Calculated properties

B3LYP-D4/C-PCM predicts that the third transition state in the aqueous cleavage of the B-O bond of BF2-OSi(OH)3 (a cluster model of borosilicate glass) by OH⁻ with N(CH3)4⁺ (3 further explicit waters, etchant at 1 mol/L, its parts already together, associative path; at this point: B-O breaks) has a length of the B–O bond to the leaving group of 1.860 Å and an imaginary frequency magnitude of 169 1/cm.